Computed values

1. TiNbSi4 (F222), -3.6% uniaxial strain along [010], other dimensions held: PBEsol DOS within ~0.2 eV of EF 0.254 states/eV per atom, total energy per atom referenced to zero strain 21.88 meV per atom, applied uniaxial stress (σ > 0 for tension) -14.25 GPa
2. Zr2WTi2C5 (R3m), -1% uniaxial strain along [0001]: AM05 DOS within ~0.2 eV of EF 0.276 states/eV per atom
3. Bi-IV (Cmce), -2.25% biaxial strain in the (010) plane: PBEsol DOS within ~0.2 eV of EF 0.529 states/eV per atom, average in-plane stress (tensile positive) -2.100 GPa
4. ordered Hf1.5Zr0.5SiTe (P3m1): PBEsol DOS within ~0.2 eV of EF 0.246 states/eV per atom, Hill-averaged shear modulus GH 60.65 GPa, isotropic Young's modulus in the Voigt–Reuss–Hill (VRH) scheme 154.1 GPa, elastic stiffness coefficient c11 159.1 GPa, elastic stiffness coefficient c12 80.88 GPa, elastic stiffness coefficient c13 87.67 GPa
5. Fe6AlGe (P4/mmm): LDA DOS within ~0.2 eV of EF 0.683 states/eV per atom, spin polarization near EF -55.63 %, largest local spin magnetic moment μ_spin 2.246 μB
6. SrIr2B2 (Fddd), +1.5% biaxial strain in the (001) plane: PBEsol DOS within ~0.2 eV of EF 0.188 states/eV per atom, total energy per atom referenced to zero strain 5.308 meV per atom, average in-plane stress (tensile positive) 3.681 GPa
7. KYNb2O6 (I-42m): LDA DOS within ~0.2 eV of EF 0.382 states/eV per atom
8. Rh7Ag (Fm-3m): r²SCAN+rVV10 DOS within ~0.2 eV of EF 1.434 states/eV per atom
9. Ca2LiGa3Al4 (P-4m2), on the lattice of Ca2CuGa3Al4: vdW-DF3-opt1 DOS within ~0.2 eV of EF 0.232 states/eV per atom
10. VPb (P213): LDA DOS within ~0.2 eV of EF 0.786 states/eV per atom
11. B2 LaIn: r²SCAN+SOC DOS within ~0.2 eV of EF 0.462 states/eV per atom, mean carrier speed at the Fermi energy 4.077 10⁵ m/s
12. LaCoGe (P4/nmm), -0.75% biaxial strain in the (001) plane: HSE06 DOS within ~0.2 eV of EF 0.588 states/eV per atom, spin polarization near EF -17.86 %, largest local spin magnetic moment μ_spin 0.950 μB
13. Sc4SiSe3 (Cmmm): LDA DOS within ~0.2 eV of EF 0.451 states/eV per atom
14. Ba2MnSeO6 (P4/mmm): r²SCAN+rVV10 (remark: not the ground state) DOS within ~0.2 eV of EF 0.105 states/eV per atom, spin polarization near EF 37.78 %, largest local spin magnetic moment μ_spin 3.046 μB
15. HgPt5Pd2 (I4/mmm): LDA+SOC DOS within ~0.2 eV of EF 1.212 states/eV per atom
16. rock salt ScSe (Fm-3m), -4.5% biaxial strain in the (111) plane: rSCAN DOS within ~0.2 eV of EF 0.541 states/eV per atom, mean carrier speed at the Fermi energy 6.646 10⁵ m/s, total energy per atom referenced to zero strain 30.07 meV per atom, average in-plane stress (tensile positive) -5.373 GPa
17. K2BaIrO5 (Immm), +1% biaxial strain in the (001) plane: SG4 DOS within ~0.2 eV of EF 0.755 states/eV per atom, total energy per atom referenced to zero strain 1.916 meV per atom, average in-plane stress (tensile positive) 2.131 GPa
18. ScCuGa2 (Cmcm): WC DOS within ~0.2 eV of EF 0.436 states/eV per atom
19. MgTe2 (R-3m): r²SCAN DOS within ~0.2 eV of EF 0.132 states/eV per atom
20. W2ZnC (R-3m): mBEEF DOS within ~0.2 eV of EF 0.460 states/eV per atom, mean carrier speed at the Fermi energy 4.243 10⁵ m/s
21. USiS (P4/nmm), +2.4% biaxial strain in the (001) plane: LDA DOS within ~0.2 eV of EF 1.773 states/eV per atom, spin polarization near EF 61.41 %, largest local spin magnetic moment μ_spin 1.338 μB, total energy per atom referenced to zero strain 22.00 meV per atom, average in-plane stress (tensile positive) 7.640 GPa
22. Ni2AgCu2Al5 (C2/m), +1.2% biaxial strain in the (010) plane: PBEsol DOS within ~0.2 eV of EF 0.291 states/eV per atom, average in-plane stress (tensile positive) 2.759 GPa
23. Hf2VS6 (R-3), at 3 GPa: rev-vdW-DF2 (remark: doubtful) DOS within ~0.2 eV of EF 0.474 states/eV per atom
24. Ti2AlC MAX phase (P63/mmc), +4.5% biaxial strain in the (10-10) plane, other dimensions held: AM05 DOS within ~0.2 eV of EF 0.364 states/eV per atom
25. AuCu3 (I4/mmm), +3% uniaxial strain along [001]: PBEsol DOS within ~0.2 eV of EF 0.280 states/eV per atom, mean carrier speed at the Fermi energy 10.39 10⁵ m/s, total energy per atom referenced to zero strain 3.004 meV per atom, applied uniaxial stress (σ > 0 for tension) 2.675 GPa
26. CuNi3Sn3 (Cm), on the lattice of AuNi3Sn3: PBEsol DOS within ~0.2 eV of EF 0.489 states/eV per atom
27. Ag2Ir5 (I4/mmm), on the lattice of Ag2Cu5: PBEsol DOS within ~0.2 eV of EF 0.746 states/eV per atom
28. Nb3V (Cmcm), -2% uniaxial strain along [001]: PBEsol DOS within ~0.2 eV of EF 1.489 states/eV per atom, total energy per atom referenced to zero strain 4.016 meV per atom, applied uniaxial stress (σ > 0 for tension) -3.436 GPa
29. LaIr2Sn2 (I4/mmm): r²SCAN DOS within ~0.2 eV of EF 0.379 states/eV per atom, Hill-averaged shear modulus GH 55.72 GPa, isotropic Young's modulus in the Voigt–Reuss–Hill (VRH) scheme 145.1 GPa, elastic stiffness coefficient c11 182.9 GPa, elastic stiffness coefficient c12 99.40 GPa, elastic stiffness coefficient c13 86.88 GPa
30. Y2CoNi4Si3 (P-4m2): LDA DOS within ~0.2 eV of EF 0.862 states/eV per atom, spin polarization near EF -21.10 %, largest local spin magnetic moment μ_spin 1.293 μB
31. ZnAuSb (P63mc), +1.5% biaxial strain in the (0001) plane: r²SCAN DOS within ~0.2 eV of EF 0.310 states/eV per atom
32. Ti2Co2Ag (P4/mbm), on the lattice of Hf2Co2Ag: r²SCAN+rVV10 DOS within ~0.2 eV of EF 0.818 states/eV per atom